Task: estimate the r2SCAN ΔSCF on r2SCAN+rVV10 geometries result for a surface Si atom (bonded to 3 Si, and to C of the adsorbate; 0.3 Å below the adsorbate-free surface's top heavy atom; one of 2 alike) beside intact adsorbed phenol on bare Si(100) slab with p(2×2) dimer buckling (at a coverage of 0.85/nm²).
Answer: core-level Si 2p3/2 binding energy (from the vacuum level of the adsorbate-free surface, calibrated to one measured line) 104.24 eV, core-level Si 2p3/2 binding-energy shift (relative to the substrate's own line) 0.00 eV, initial-state part of the Si 2p3/2 shift (relative to the substrate's own line) -0.13 eV and final-state (screening) part of the Si 2p3/2 shift (relative to the substrate's own line) 0.13 eV

Task: estimate the PBEsol ΔSCF on r2SCAN+rVV10 geometries result for a Si atom (in SiH3; bonded to 3 H, and to O of the surface) of the adsorbed product of the step O-H* + SiH3(NiPr2) → O-SiH3* + HNiPr2 on TiN(111) covered by 2/3 ML O + 1/3 ML OH, both on the N sites that continue the bulk lattice (at a coverage of 1.08/nm²) (remark: its lab check passed, but had no case like this; an idealized termination; the product may have lower forms).
Answer: core-level Si 2p3/2 binding energy (from the Fermi level, calibrated to one measured line) 101.52 eV

Task: estimate the r2SCAN ΔSCF on r2SCAN+rVV10 geometries result for a surface Si atom (bonded to 3 N, and to O of the adsorbate; 0.3 Å below the adsorbate-free surface's top heavy atom; Si-N 1.70 to 1.76 Å, Si-adsorbate O 1.65 Å) beside intact adsorbed Si(OEt)4 on clean β-Si3N4(0001) surface (at a coverage of 0.67/nm²) (remark: its lab check passed, but had no case like this; the surface is metastable, as it has a lower form; partly dissociated, with a bond stretched by over 18%).
Answer: core-level Si 2p3/2 binding energy (from the vacuum level of the adsorbate-free surface, calibrated to one measured line) 107.78 eV, core-level Si 2p3/2 binding-energy shift (relative to the substrate's own line) 0.97 eV, initial-state part of the Si 2p3/2 shift (relative to the substrate's own line) 0.85 eV and final-state (screening) part of the Si 2p3/2 shift (relative to the substrate's own line) 0.12 eV

Task: estimate the HSE06 ΔSCF on r2SCAN+rVV10 geometries result for a Si atom (in I2Si; bonded to 2 I, and to 2 O of the surface) of the adsorbed product of the step O-H* + O-SiI3* → (O)2SiI2* + HI (earlier: SiI4 binds at O-H and loses I as HI) on a-SiO2 (4.1 OH/nm²) (at a coverage of 0.69/nm²) (remark: its lab check passed, but had no case like this; one small patch, and a learned potential made the glass; the surface is metastable, as it has a lower form; the product may have lower forms).
Answer: core-level Si 2p3/2 binding energy (from the vacuum level of the adsorbate-free surface, calibrated to one measured line) 108.95 eV and core-level Si 2p3/2 binding-energy shift (relative to the substrate's own line) 0.04 eV

Task: estimate the r2SCAN ΔSCF on r2SCAN+rVV10 geometries result for a Si atom (bonded to 2 F, and to O of the surface) of intact adsorbed SiF2 on a-HfO2 (6.7 OH/nm²) (at a coverage of 0.84/nm²) (remark: its lab check passed, but had no case like this; one small patch, and a learned potential made the glass).
Answer: core-level Si 2p3/2 binding energy (from the vacuum level of the adsorbate-free surface, calibrated to one measured line) 106.68 eV

Q: What does r2SCAN ΔSCF on r2SCAN+rVV10 geometries give for a Si atom (bonded to H and 3 N) of intact adsorbed SiH(NMe2)3 on (-111)-oriented monoclinic ZrO2 after surface hydroxylation (4.5 × 10¹⁴ OH/cm² in bridging sites) (at a coverage of 0.75/nm²) (remark: its lab check passed, but had no case like this; a bond of the surface opens)?
A: The core-level Si 2p3/2 binding energy (from the vacuum level of the adsorbate-free surface, calibrated to one measured line) is 106.43 eV.

Task: estimate the PBEsol ΔSCF on r2SCAN+rVV10 geometries result for a Si atom (in C3H9Si; bonded to 3 C, and to Si of the surface) of reacted SiMe3(NHSiMe3) (split into C3H9Si (on Si) and C3H10NSi (on Si)) on bare NiSi(010), in the setting Pnma, whose b is the shortest axis (coverage 0.44 per nm²) (remark: its lab check passed, but had no case like this; the thin slab distorts; the surface is metastable, as it has a lower form; other products may be lower).
Answer: core-level Si 2p3/2 binding energy (from the Fermi level, calibrated to one measured line) 99.65 eV and core-level Si 2p3/2 binding-energy shift (relative to the substrate's own line) -0.12 eV

Q: What does HSE06 ΔSCF on r2SCAN+rVV10 geometries give for a surface Si atom (bonded to Cl and Ge, and to 2 O of the adsorbate; 1.4 Å below the adsorbate-free surface's top heavy atom) beside reacted O2 (split into 2 × O (on Si)) on Si0.5Ge0.5(100)-(2×1) with the dangling bond of every dimer atom saturated by one Cl (at a coverage of 0.82/nm²) (remark: one random arrangement of the alloy; other products may be lower)?
A: The core-level Si 2p3/2 binding energy (from the vacuum level of the adsorbate-free surface, calibrated to one measured line) is 107.67 eV and the core-level Si 2p3/2 binding-energy shift (relative to the substrate's own line) is 2.23 eV.

Q: What does PBEsol ΔSCF on r2SCAN+rVV10 geometries give for a Si atom (in BrH2Si; bonded to 2 H and Br, and to 3 Cu of the surface) of reacted SiH2Br2 (split into BrH2Si (on Cu) and Br (on Cu)) on bare Cu(111) (coverage 1.14 per nm²) (remark: its lab check passed, but had no case like this; other products may be lower)?
A: The core-level Si 2p3/2 binding energy (from the Fermi level, calibrated to one measured line) is 100.28 eV.